| compound | space group | system | functional | remark | e²qQ/h for ¹¹B [MHz] |
|---|---|---|---|---|---|
| B1 N1 | F$\bar{4}$3m, No. 216 | Si–vacancy defect pair (SiB–VB), charge 0, spin 1, about Cs symmetry, nucleus: B with 4 N at 1.51 to 1.58 Å, 4.1 Å from the atom with the most spin, mean of 2 alike | PBEsol on HSE06 geometries | the sign means little, as η is near 1 | 0.65 |